BaSrCaWO6 (No. 16) was studied in r2SCAN, where its distance between the nearest tungsten and oxygen atoms equals 1.91 Å, its distance between the nearest calcium and oxygen atoms equals 2.27 Å, its distance between the nearest strontium and oxygen atoms equals 2.55 Å and its distance between the nearest barium and oxygen atoms equals 2.72 Å.

Within r2SCAN+rVV10, KLaHg2Cl8 (P-1) is found to have a distance between the nearest mercury and chlorine atoms of 2.38 Å, a distance between the nearest lanthanum and chlorine atoms of 2.73 Å and a distance between the nearest potassium and chlorine atoms of 3.02 Å.

Within r2SCAN+rVV10, Rb2HgCl4 (No. 11) is found to have a distance between the nearest mercury and chlorine atoms of 2.47 Å and a distance between the nearest rubidium and chlorine atoms of 3.25 Å.

Within r2SCAN+rVV10, Sc2GeBr2 (No. 166) is found to have a distance between the nearest scandium and germanium atoms of 2.69 Å and a distance between the nearest scandium and bromine atoms of 2.79 Å.

Rb3PuF6 (No. 14) was studied in r2SCAN+U, where its distance between the nearest plutonium and fluorine atoms equals 2.28 Å and its distance between the nearest rubidium and fluorine atoms equals 2.73 Å.

C16H24N6O8 (No. 2) was studied in r2SCAN+rVV10, where its distance between the nearest hydrogen and oxygen atoms equals 1.02 Å, its distance between the nearest hydrogen and nitrogen atoms equals 1.03 Å, its distance between the nearest carbon and hydrogen atoms equals 1.07 Å, its distance between the nearest carbon and oxygen atoms equals 1.23 Å, its shortest N–N bond length equals 1.33 Å and its distance between the nearest carbon and nitrogen atoms equals 1.35 Å.

Within r2SCAN, Ba2YF7 (No. 15) is found to have a distance between the nearest yttrium and fluorine atoms of 2.26 Å and a distance between the nearest barium and fluorine atoms of 2.58 Å.

Within r2SCAN, Sc2InSi (No. 11) is found to have a distance between the nearest indium and silicon atoms of 2.70 Å and a distance between the nearest scandium and silicon atoms of 2.79 Å.

Within r2SCAN, PuCl3 (P63/m) is found to have a distance between the nearest plutonium and chlorine atoms of 2.90 Å.

EuSiF6 (No. 166) was studied in r2SCAN, where its distance between the nearest silicon and fluorine atoms equals 1.69 Å and its distance between the nearest europium and fluorine atoms equals 2.67 Å.

Within r2SCAN, PrCo4B4 (No. 86) is found to have a shortest B–B bond length of 1.79 Å, a distance between the nearest cobalt and boron atoms of 1.98 Å and a distance between the nearest praseodymium and boron atoms of 2.82 Å.

Within r2SCAN, Hf3Zr3MnTe2 (No. 189) is found to have a distance between the nearest hafnium and manganese atoms of 2.61 Å and a distance between the nearest zirconium and tellurium atoms of 2.98 Å.

Zr3MnCo7Ir (No. 160) was studied in r2SCAN, where its shortest Co–Co bond length equals 2.41 Å, its distance between the nearest cobalt and iridium atoms equals 2.51 Å, its distance between the nearest zirconium and cobalt atoms equals 2.79 Å, its distance between the nearest zirconium and iridium atoms equals 2.84 Å and its distance between the nearest manganese and iridium atoms equals 2.85 Å.

LuAgO2 (No. 194) was studied in r2SCAN, where its distance between the nearest silver and oxygen atoms equals 2.07 Å and its distance between the nearest lutetium and oxygen atoms equals 2.23 Å.

Within r2SCAN+rVV10, K2PmDyS4 (No. 10) is found to have a distance between the nearest dysprosium and sulfur atoms of 2.76 Å, a distance between the nearest promethium and sulfur atoms of 2.82 Å and a distance between the nearest potassium and sulfur atoms of 3.15 Å.

Fr2AgInF6 (No. 225) was studied in r2SCAN, where its distance between the nearest indium and fluorine atoms equals 2.09 Å, its distance between the nearest silver and fluorine atoms equals 2.48 Å and its distance between the nearest francium and fluorine atoms equals 3.24 Å.

CrFe3 (No. 223) was studied in r2SCAN, where its shortest Fe–Fe bond length equals 2.30 Å and its distance between the nearest chromium and iron atoms equals 2.57 Å.

K3As2Br6Cl3 (P-3m1) was studied in r2SCAN+rVV10, where its distance between the nearest arsenic and bromine atoms equals 2.48 Å, its distance between the nearest arsenic and chlorine atoms equals 2.68 Å and its distance between the nearest potassium and chlorine atoms equals 3.37 Å.

Within r2SCAN, Na3Li2AlSi2O8 (Cmce) is found to have a distance between the nearest silicon and oxygen atoms of 1.59 Å, a distance between the nearest aluminum and oxygen atoms of 1.74 Å, a distance between the nearest lithium and oxygen atoms of 1.89 Å and a distance between the nearest sodium and oxygen atoms of 2.21 Å.

Within r2SCAN, Sc4Pd5Pt4 (No. 87) is found to have a distance between the nearest scandium and palladium atoms of 2.71 Å and a distance between the nearest scandium and platinum atoms of 2.74 Å.

Within r2SCAN+U, Na2TlPuCl8 (No. 10) is found to have a distance between the nearest thallium and chlorine atoms of 2.50 Å, a distance between the nearest plutonium and chlorine atoms of 2.66 Å and a distance between the nearest sodium and chlorine atoms of 2.73 Å.

Within r2SCAN, Ta5Nb4 (No. 69) is found to have a shortest Nb–Nb bond length of 2.84 Å, a distance between the nearest tantalum and niobium atoms of 2.84 Å and a shortest Ta–Ta bond length of 2.85 Å.

Within r2SCAN+U, Rb2TlVOF5 (I4mm) is found to have a distance between the nearest vanadium and oxygen atoms of 1.64 Å, a distance between the nearest vanadium and fluorine atoms of 1.94 Å, a distance between the nearest thallium and fluorine atoms of 2.55 Å and a distance between the nearest rubidium and fluorine atoms of 3.06 Å.

LiCaAcSe3 (No. 11) was studied in r2SCAN+rVV10, where its distance between the nearest lithium and selenium atoms equals 2.49 Å, its distance between the nearest calcium and selenium atoms equals 2.93 Å and its distance between the nearest actinium and selenium atoms equals 3.11 Å.